Computed values

- wet-etch reaction in which aqueous F⁻ breaks the Si-Si bond of silicon modeled as a SiH₂(OH)-SiH₃ cluster, extra explicit waters: 3, etchant: 1 M, mechanism: associative: PBE0-D3(BJ)/SMD//B3LYP-D4 (remark: this method missed its lab check; in ωB97M-V/SMD it lies below a neighboring minimum, so is no barrier from that side) Gibbs energy of the third transition state relative to the separated reactants (H transfer, 25 °C) 44.7 kJ/mol
- aqueous cleavage of the Si-N bond of Si(NH2)2(OH)-NHSiH3 (a cluster model of silicon nitride) by water (helped by NH4⁺), extra explicit waters: 3, etchant: 1 M, mechanism: associative: PBE0-D3(BJ)/SMD//B3LYP-D4 (remark: this method missed its lab check; in ωB97M-V/SMD it lies below a neighboring minimum, so is no barrier from that side) Gibbs energy of the third transition state relative to the separated reactants (H transfer, 25 °C) -3.8 kJ/mol
- Si–N bond cleavage by aqueous OH⁻ in the silicon nitride cluster model Si(NH₂)₃-NHSiH₃, extra explicit waters: 3, etchant: 1 M, mechanism: associative: PBE0-D3(BJ)/SMD//B3LYP-D4 (remark: this method missed its lab check; in ωB97M-V/SMD it lies below a neighboring minimum, so is no barrier from that side) Gibbs energy of the third transition state relative to the separated reactants (Si-N breaks, 25 °C) 67.7 kJ/mol
- scission of the germanium–oxygen bond in GeF₃-OSiH₃ (a molecular model for the oxide of SiGe) by HF in water, extra explicit waters: 3, etchant: 1 M, mechanism: associative: PBE0-D3(BJ)/SMD//B3LYP-D4 (remark: this method missed its lab check; in ωB97M-V/SMD it lies below a neighboring minimum, so is no barrier from that side) Gibbs energy of the third transition state relative to the separated reactants (H transfer, 25 °C) -40.7 kJ/mol, Gibbs energy of the fourth transition state relative to the separated reactants (H transfer, 25 °C) -24.6 kJ/mol
- Si–Si bond-breaking reaction of NH₄⁺/F⁻ with Si(SiH₃)F₂-SiH₃, a cluster model for silicon, in water, extra explicit H2O: 3, etchant: 1 mol/L, preassociated, mechanism: associative: LC-ωPBE-D3(BJ)/SMD//B3LYP-D4 (remark: this method missed its lab check; in ωB97M-V/SMD it lies below a neighboring minimum, so is no barrier from that side) Gibbs energy of the third transition state relative to the separated reactants (2 H transfers, 25 °C) 55.4 kJ/mol
- Si(OSiH₃)₂(OH)–CH₃ + H₃O⁺(aq) (Si–C acid hydrolysis, low-k OSG cluster model), 1 M etchant, +3 explicit H2O, dissociative route: r2SCAN-D4/SMD//B3LYP-D4 (remark: this method missed its lab check; no saddle was found, so a constrained structure stands in for it; in ωB97M-V/SMD it lies below a neighboring minimum, so is no barrier from that side; probably too high, as the hydronium must stay beside the bond) Gibbs energy of the third transition state relative to the separated reactants (Si-O forms, Si-C breaks and H transfer, 25 °C) 173.5 kJ/mol
- Si–O bond breaking mediated by two HF in the SiO₂ model compound Si(OH)₃-OSiH₃ in water, extra explicit H2O: 3, etchant: 1 mol/L, preassociated, mechanism: associative: DLPNO-CCSD(T)/CBS//B3LYP-D4 plus ωB97M-V/SMD solvation (remark: this method missed its lab check; in ωB97M-V/SMD it lies below a neighboring minimum, so is no barrier from that side) Gibbs energy of the third transition state relative to the separated reactants (Si-O breaks, 25 °C) 44.2 kJ/mol
- Si–Ge bond cleavage in Si(GeH₃)F₂-GeH₃ (a cluster model of SiGe) by F⁻ in aqueous solution, extra explicit waters: 3, etchant: 1 M, mechanism: associative: ωB97M-V/SMD//B3LYP-D4 (remark: this method missed its lab check; no saddle was found, so a constrained structure stands in for it; in ωB97M-V/SMD it lies below a neighboring minimum, so is no barrier from that side) Gibbs energy of the third transition state relative to the separated reactants (Si-O forms, 25 °C) 23.8 kJ/mol